DFT results

According to r²SCAN, Pb$_{2}$OSe (P2$_{1}$/m) has an E$_{f}$ of -0.9 eV/atom. At the HSE06 level, α-Cu$_{3}$V$_{2}$O$_{8}$ (P$\bar{1}$) (temperature: 300) (remark: without scattering by spins) shows a largest principal value of the lattice thermal conductivity tensor at 300 K (HSE06, phonon BTE) of 11.06 W/(m·K), a directionally averaged lattice thermal conductivity κ$_{L}$ of the isotopically pure crystal at 300 K from the HSE06 phonon BTE of 6.60 W/(m·K), an aa component of the lattice thermal conductivity tensor at 300 K (phonon Boltzmann equation, DFT-HSE06) of 8.17 W/(m·K), a lattice thermal conductivity along the b axis at 300 K from the Boltzmann transport equation with HSE06 of 3.59 W/(m·K) and a c-axis lattice thermal conductivity at 300 K from the Boltzmann transport equation with HSE06 of 6.71 W/(m·K). According to r²SCAN, Mg(SCN)$_{2}$ (C2/m) has an E$_{f}$ of -0.3 eV/atom. According to r2SCAN+rVV10, chalcopyrite LiAlTe$_{2}$ has a total (electronic + ionic) dielectric constant of 8. At the r²SCAN level, the (110) surface of VAu4 (I4/m) shows a surface energy γ of 1.2 J/m². At the r²SCAN level, CaAl$_{2}$Ge$_{2}$ (P$\bar{3}$m1) shows an E$_{f}$ of -0.5 eV/atom. At the the Bethe-Salpeter equation for an X-ray absorption spectrum (on r2SCAN's bands) level, LiGaW$_{2}$O$_{8}$ (P2/c) shows a X-ray absorption cross section at the first maximum of the oxygen K edge from the Bethe–Salpeter equation of 3.81 Mb. At the r2SCAN+U level, HoCrTeO$_{6}$ (P$\bar{3}$1c) shows a modulus of rigidity of 84 GPa and a Young's modulus of 216 GPa. According to r²SCAN, Ca$_{2}$CuAl$_{2}$ (Immm) has a D$_{calc}$ of 2.86 g/cm^3, an energy relative to the most stable decomposition products of 47 meV/atom, an atomisation energy per atom of 3.30 eV/atom and a total DOS at the Fermi energy of 0.44 per eV per atom. At the Boltzmann equation in r2SCAN, with Tl's mass set to 23 level, Na$_{3}$TlO$_{2}$ (Pnma) (temperature: 300, mass of: Tl, mass: 23.0) shows a share of κ$_{lat}$ due to interband phonon tunnelling at 300 K (r2SCAN, Boltzmann equation, mass substitution on one element) of 9.36 %, a Γ$_{4ph}$/Γ$_{total}$ of heat-carrying phonons at 300 K (r2SCAN, BTE, mass of one element changed) of 8.0 %, a Λ$_{50}$ at 300 K (phonon BTE, r2SCAN, mass of one element changed) of 21.6 nm, a BTE-calculated LTC along the a axis at 300 K using r2SCAN with one element assigned a different mass of 4.65 W/(m·K), a b-axis lattice thermal conductivity at 300 K (BTE, r2SCAN) with the atomic mass of one element changed of 4.75 W/(m·K) and a κ$_{L}$ along c at 300 K (r2SCAN BTE, mass of one atomic species changed) of 4.02 W/(m·K). At the r²SCAN level, a (110)-oriented Fe$_{8}$C surface (I4/mmm) shows a surface energy γ of 2.4 J/m². At the r2SCAN with independent particles and HSE06's gap, where absorption reaches 1 per μm level, NaErTi2O6 (Pmn21) (gap: HSE06, wavelength: 589, thickness: 500) (remark: by direct transitions alone, 0.09 eV above the indirect gap) shows a photon energy at α = 1 × 10⁴ cm⁻¹ of 4.20 eV.